Calculated properties

Compound & Symmetry & Case & Method & Result \\
\hline
MnCo4Al5 & P4/mmm & (110) surface, 4.0 Å film & DFT-PBEsol & surface energy σ 2.42 J m⁻² \\
AuFeLa3(010) slab & C2/m & 3.8 Å thin film & r2SCAN+rVV10 & work function Φ 2.37 eV \\